Calculated properties

[r²SCAN+rVV10] monoclinic BaSr2I6 (C2/m): formation energy = -1.9 eV per atom
[r²SCAN+rVV10] monoclinic Rb2Hg2PdBr2Cl6 (C2/m): formation energy = -1.2 eV per atom
[r²SCAN+U+rVV10] orthorhombic CsFeBr4 (Pnma): formation energy = -1.2 eV per atom
[r²SCAN] YPt2In (P21/m): formation energy = -1.0 eV per atom
[r²SCAN] tetragonal ordered CaIn0.5Ga0.5 (P4/mmm): formation energy = -0.5 eV per atom
[r²SCAN] trigonal BaTmPuO6 (P-31c): formation energy = -3.1 eV per atom
[r²SCAN] orthorhombic ordered Hf1.5Ti0.5Sb (Immm): formation energy = -0.6 eV per atom
[r²SCAN] orthorhombic CaAuGa (Pnma): formation energy = -0.8 eV per atom
[r²SCAN+rVV10] LaErPdTe3 (P21/m): formation energy = -1.5 eV per atom
[r²SCAN] hexagonal Ag3ScF6 (P6_322): formation energy = -2.4 eV per atom
[r²SCAN] Sc5Ga4Al (P4/mmm): formation energy = -0.6 eV per atom
[r²SCAN+rVV10] monoclinic HgIn2Cl2 (P2_1/m): formation energy = -0.8 eV per atom
[r²SCAN] monoclinic Co4RhIr3 (C2/m): formation energy = 0.1 eV per atom
[r²SCAN+U+rVV10] monoclinic CsMn2GeI8 (C2/m): formation energy = -0.7 eV per atom
[r²SCAN] rhombohedral CoIr2Al4 (R-3m): formation energy = -0.8 eV per atom
[r²SCAN] monoclinic Ru2Ir (C2/m): formation energy = -0.1 eV per atom
[r²SCAN] tetragonal Ni3RhPt4 (I4/mmm): formation energy = -0.1 eV per atom
[r²SCAN+rVV10] monoclinic KMgCrTe3 (P2_1/m): formation energy = -0.8 eV per atom
[r²SCAN] orthorhombic VW5Mo6 (Immm): formation energy = 0.0 eV per atom
[r²SCAN] cubic YbMgNi4 (F-43m): formation energy = -0.3 eV per atom
[r²SCAN] rhombohedral Ti3Nb3Sn2 (R32): formation energy = -0.3 eV per atom
[r²SCAN] Eu2V2O7 (C2/m): formation energy = -3.0 eV per atom
[r²SCAN+rVV10] triclinic KGeSe3 (P-1): formation energy = -0.7 eV per atom
[r²SCAN] Y6Zn2Sn (Immm): formation energy = -0.4 eV per atom
[r²SCAN] cubic Sc6Ga2ON (Fm-3m): formation energy = -1.5 eV per atom
[r²SCAN] triclinic Ce6CrSi2S14 (P1): formation energy = -1.9 eV per atom
[r²SCAN+rVV10] triclinic C6H18Cl2CoN18O4 (P1): formation energy = -0.1 eV per atom
[r²SCAN+rVV10] Sc5Te4 (I4/m): formation energy = -1.2 eV per atom
[r²SCAN] tetragonal MgZr2Rh (P4mm): formation energy = -0.4 eV per atom
[r²SCAN] SrIn6Sn4 (P-6m2): formation energy = -0.1 eV per atom
[r²SCAN] monoclinic NaLiPdF5 (C2/c): formation energy = -2.3 eV per atom
[r²SCAN+rVV10] trigonal CsAgTcBr6 (P312): formation energy = -0.9 eV per atom